Compound  Space group  Theory  N(E_F) [per eV per atom]
La8As4Se3  C2/m  r²SCAN+rVV10  0.50
Al1 Ge2 Y3  Pnma, no. 62  r2SCAN  0.45